Computed values

electron-impact fragmentation of CHFBr gas into the cation CHBr⁺ and the atomic anion F⁻ by ωB97M-V//ωB97X-D3(BJ) (remark: not checked against measurements) -> thermochemical reaction threshold ΔE(0 K) 10.47 eV
α-cristobalite SiO2(101) with 4.9 OCH3 per nm², recoil ejection of O(CH3) from the surface, center-of-mass impulse on O(CH3) along the outward normal, with its O atom 1.83 Å below the highest atom and 1 O-Si bond to the substrate, cell area 1.63 nm², T = 0 K by DFT (r2SCAN) (remark: not checked against measurements) -> ΔE for removal of neutral O(CH3) to infinity (all atoms frozen) 5.42 eV
a Si dangling bond (backed by three C) near the interface of SiO2 on the polar faces of 4H-SiC, 0.8 Å into the 4H-SiC from interface 1, the Si face, (0001), of 4H-SiC against SiO2, total charge 0, reaction: Si• + HCl → Si-Cl + H by r2SCAN + transition-state theory with a kT/h prefactor (remark: one path at one site in one model; the released atom ends up bonded, not free; not checked against measurements) -> zero-point-corrected log10 of the reverse reaction rate in s⁻¹ at 125 °C -15.7, zero-point-corrected log10 of the reverse reaction rate in s⁻¹ at 400 °C -3.8
argon–titanium neutral-atom pair in isolation, lowest-energy state found, with respect to the isolated atoms by scalar-relativistic ωB97M-V (remark: not checked against measurements) -> interatomic potential at 0.5 Å 862.3 eV, interatomic potential at 0.6 Å 519.6 eV, interatomic potential at 0.7 Å 323.8 eV, interatomic potential at 0.8 Å 198.8 eV, interatomic potential at 0.9 Å 124.5 eV, interatomic potential at 1 Å 83.06 eV
amorphous InGaZnO4, Zn atom (bonded to 4 O; 3.86 Å from the defect) at interstitial H (charge +1; as a hydroxyl; nearest metals In at 2.4 Å, In at 2.6 Å, Ga at 2.9 Å, In at 3.0 Å and Ga at 3.1 Å) by HSE06 on r2SCAN geometries (remark: such values missed their lab check; a learned potential made the glass) -> QCC C_Q for Zn-67 16.7 MHz
amorphous SiO2 on rutile SnO2(101), Sn atom (bonded to 6 O at 2.05 to 2.08 Å; 6.4 Å into the rutile SnO2 from the interface) in a stack by PBEsol ΔSCF on HSE06 geometries (remark: atoms' shifts narrowly missed their lab check; one small model of the interface) -> core-level Sn 3d binding-energy shift (relative to the mean line inside the rutile SnO2) 0.05 eV, initial-state part of the Sn 3d shift (relative to the mean line inside the rutile SnO2) 0.05 eV, final-state (screening) part of the Sn 3d shift (relative to the mean line inside the rutile SnO2) 0.00 eV
beta-silicon nitride, Si vacancy paired with an interstitial O atom, charge -3, spin 1/2, about Cs symmetry, nucleus: Si with 4 N at 1.72 to 1.74 Å, 4.1 Å from the atom with the most spin, mean of 2 alike by r2SCAN on HSE06 geometries -> net unpaired spin inside the atomic Voronoi polyhedron 0.001 electrons
silicon, substitutional C paired with substitutional Pt, charge -1, spin 1/2, about Cs symmetry, nucleus: Pt with 1 C at 2.19 Å and 3 Si at 2.34 to 2.40 Å, part of the defect and with the most spin by PBEsol on HSE06 geometries (remark: transition-metal guests' couplings missed their lab check; much of the isotropic part may be the PAW potential's error; the orbital term is left out, and may be large) -> average of the three principal values of the ¹⁹⁵Pt hyperfine tensor -64 MHz
wurtzite-structure AlN with 6.25% cation-site occupancy by zirconium and 2.08% charge-compensating metal-site vacancies, (0001) thin film under -3% biaxial strain, one quasirandom Al44Zr3N48 supercell, monodomain state by DFT (LDA) (remark: not checked against measurements) -> elastic constant C11 399 GPa, elastic constant C12 183 GPa, elastic constant C13 129 GPa, elastic constant C33 343 GPa, elastic constant C44 90 GPa
an adatom of H on free-standing monolayer GeS (puckered) by r2SCAN+rVV10 (remark: not checked against measurements) -> binding energy of the free neutral atom to the sheet (positive if bound) 1.20 eV
the gas-phase reaction WCl3(OH)3 → WCl2(OH)3 + Cl by CCSD(T)//PBE0-D3(BJ) -> DH_298 (bond dissociation enthalpy) 235.0 kJ mol⁻¹
strained Si0.75Ge0.25(001)-(2×1):H, lattice-matched in plane to Si (−1.0%), with the reaction site excluded from the H coverage, reaction Si2H6(g) → SiH3* + SiH3* (dissociative adsorption) at the two atoms of one dimer (bare Si and bare Si), 2.36 nm² supercell by rev-vdW-DF2//r2SCAN+rVV10 (remark: r2SCAN+rVV10 missed its lab check on barriers; one random arrangement of the alloy) -> E_a (relative to the adsorbed state) 0.55 eV, E_TS relative to separated reactants 0.14 eV, reverse barrier 2.59 eV, energetic span δE, max(E_j − E_i) with state j after state i 0.55 eV
the aqueous cleavage of the Si-O bond of Si(OH)2-O in the ring Si(OH)2O(Si(OH)2O)2 (a cluster model of strained SiO2) by HF with H3O⁺, 3 further explicit waters, etchant at 1 mol/L, its parts already together, associative path by ωB97M-V/C-PCM//B3LYP-D4 (remark: this method missed its lab check) -> free energy of the pre-reaction complex with respect to the isolated reactants at 25 °C 13.8 kJ mol⁻¹, free energy of TS1 (Si–F formation with H transfer) relative to the isolated reactants at 25 °C 50.8 kJ mol⁻¹, free-energy difference at 25 °C (first intermediate, an adduct, minus separated reactants) 33.4 kJ mol⁻¹, ΔG(separated reactants → adduct Int2) at 25 °C 35.7 kJ mol⁻¹, ΔG(separated reactants → Si-O cleavage TS3) at 25 °C 34.3 kJ mol⁻¹, G_rel of the product complex (25 °C, reference: infinitely separated reactants) -2.9 kJ mol⁻¹
the aqueous oxidation of the Si-H bond of Si(GeH3)2(OH)-H (a cluster model of SiGe) by H2O2, 3 further explicit waters, etchant at 1 mol/L, multistep oxidation by ωB97M-V/SMD//B3LYP-D4 (remark: this method missed its lab check; the change with temperature is unreliable) -> effective activation Gibbs energy at 80 °C (maximum rise above the lowest preceding minimum, reactants included) 128.5 kJ mol⁻¹, base-10 logarithm of the per-bond Eyring rate in s⁻¹ at 80 °C and an etchant concentration of 1 mol L⁻¹ -6.1
gamma-titanium aluminide by LAK (remark: not checked against measurements) -> combined area of the spin-up and spin-down Fermi surfaces 33.4 Å⁻², average Fermi velocity 4.81 ×10⁵ m/s, DOS at E_F 0.744 states/(eV atom)
gaseous As(SiH3)Cl2 by PBE0-D3(BJ) -> As-Si internuclear separation (center-ligand) 2.395 Å, As-Cl internuclear separation (center-ligand) 2.189 Å, IAO partial charge of the central As atom 0.47 e, Bader partial charge on the As centre 0.49 e
amorphous oxide with a metal composition of In:Ga:Zn = 3:1:1, O atom (bonded to 2 In, 1 Ga and 1 Zn; 2.24 Å from the defect) at an O vacancy (charge +2; the missing O was bonded to 2 In and 2 Zn; nearest metals Zn at 2.2 Å, In at 2.4 Å, In at 2.5 Å, Zn at 2.7 Å and Ga at 3.4 Å) by DFT (r2SCAN) (remark: such values missed their lab check; a learned potential made the glass) -> ¹⁷O QCC (C_Q) -3.33 MHz, asymmetry parameter η of the electric field gradient tensor 0.88
appearance of Cl⁺ from gaseous CuCl(OH2) under electron impact (co-products: Cu(OH2) + 2 e⁻) by r2SCAN-D4//ωB97X-D3(BJ) (remark: not checked against measurements) -> thermochemical reaction threshold ΔE(0 K) 17.81 eV
gaseous Mg(OH), name: hydroxomagnesium by ωB97M-V without VV10//ωB97X-D3(BJ) (remark: not checked against measurements) -> isotropic static electronic polarizability 8.13 Å3
surface reaction CH2_ads → CH_ads + H_ads on CoAl(110), Al/Co termination by harmonic transition-state theory on rev-vdW-DF2 (remark: this method missed its lab check on barriers) -> log10(k_1/s⁻¹), forward step, T = 200 °C 12.9, log10(k_1/s⁻¹), forward step, T = 300 °C 12.9, log10(k_1/s⁻¹), forward step, T = 400 °C 13.0, base-10 logarithm of the per-site reverse rate constant in s⁻¹ at 300 °C and unit coverages 7.0
hydroxyl-covered (0001) face of alpha-Al2O3 with 15.3 bridged OH groups/nm², band of the antisymmetric deformation of CH3 bonded to Si (6 modes per cell) at the reacting site after the step O-H* + SiMe3Cl → O-SiMe3* + HCl, 1.4 nm² surface cell by r2SCAN+rVV10 (remark: such values missed their lab check in r2SCAN+rVV10; the product may have lower forms) -> harmonic wavenumber of the lowest mode in the band 1436 1/cm, maximum harmonic wavenumber among the band's modes 1487 1/cm
the gas-phase dissociative ionization e⁻ + IrCp(CO)(SMe2) → IrCp(CO) + Me2S⁺ + 2 e⁻ by B2GP-PLYP-D3(BJ)//ωB97X-D3(BJ) (remark: not checked against measurements; a ground state's spin is unsure) -> thermochemical reaction threshold ΔE(0 K) 11.01 eV
bare Cu(111) surface, S atom (in F3S, which has no bond to the surface; bonded to 3 F) of reacted SF6 (split into F3S (with no bond to the surface) and 3 × F (on Cu)), adsorption density 1.14 nm⁻² by r2SCAN ΔSCF on r2SCAN+rVV10 geometries (remark: not checked against measurements; other products may be lower) -> S 2p3/2 BE shift due to initial-state effects, relative to S with bonds to 6 F in SF6 vapor, with the adsorbate-free surface's WF added -2.76 eV
fifth intermediate in the aqueous cleavage of the Si-N bond of Si(NH2)3-N(SiH3)2 (a cluster model of silicon nitride) by H3PO4, 3 further explicit waters, etchant at 1 mol/L, associative path; at this point: adduct by B3LYP-D4/C-PCM -> Si–N distance to the leaving group 2.012 Å
gas-phase reaction SrEt2 → SrHEt + C2H4 by transition-state theory on ωB97M(2)//PBE0-D3(BJ) (remark: not checked against measurements; the saddle lies below the separated products) -> lg(k∞/s⁻¹) at T = 200 °C 3.7, lg(k∞/s⁻¹) at T = 300 °C 5.3, lg(k∞/s⁻¹) at T = 400 °C 6.5
NH3(a) + Br(a) → NH2(a) + HBr(a) on tetragonal MoSi2(112) (Si-terminated) by harmonic transition-state theory on RPBE//rev-vdW-DF2 -> base-10 logarithm of the per-site reverse rate constant in s⁻¹ at 300 °C and unit coverages 12.4
Cu2O(100) with 5.6 bridging OH/nm² (model of native copper oxide), reaction O-H* + MoCp2H2 → O-MoH(C5H5)2* + H2 (MoCp2H2 = bis(cyclopentadienyl)dihydridomolybdenum), lateral cell area 1.43 nm², under 10 Pa of gas by transition-state theory on optB88-vdW//r2SCAN+rVV10 (remark: r2SCAN+rVV10 missed its lab check on sticking probabilities; a higher saddle may lie on the way; an unconfirmed saddle; with estimated vibrations) -> log₁₀ of the net reaction rate per surface site (s⁻¹) at 150 °C, side reactions ignored -14.0, log₁₀ of the net reaction rate per surface site (s⁻¹) at 250 °C, side reactions ignored -11.5, log₁₀ of the net reaction rate per surface site (s⁻¹) at 350 °C, side reactions ignored -9.8, log₁₀ of the net reaction rate per surface site (s⁻¹) at 450 °C, side reactions ignored -8.5
cubic YMgCu4 (F-43m) by r2SCAN + spin-orbit coupling (remark: not checked against measurements) -> combined area of the spin-up and spin-down Fermi surfaces 23.2 Å⁻², average Fermi velocity 5.87 ×10⁵ m/s, DOS at E_F 0.395 states/(eV atom)
OSiO on the Al-terminated (001) surface of θ-phase CuAl2 by rev-vdW-DF2 (remark: this method missed its lab check; the surface itself rearranges) -> E_form (ref. H2O(g), SiH4(g), H2(g)) -3.28 eV
unimolecular decomposition of the free RhO cation to O + Rh⁺ by ωB97M-V//ωB97X-D3(BJ) (remark: not checked against measurements; unsure, as CCSD(T) disagrees; an atom's spin-orbit lowering may be too small) -> D(0 K) 2.56 eV
aqueous [SbF(OH)2(H2O)], seesaw, singlet by ωB97M-V/SMD//B3LYP-D4 with 12 explicit outer waters -> total IAO charge on the outer water molecules 0.00 e
Ru(CH2CHCHCH) on the (0001) surface of ruthenium precovered with 11.8 oxygen atoms per nm², supercell area of 1.02 nm² by optB88-vdW//rev-vdW-DF2 (remark: the same calculation in rev-vdW-DF2 missed its lab check on clean surfaces) -> ΔE_f (vs. Ru(s), CH4(g), H2(g)) 5.41 eV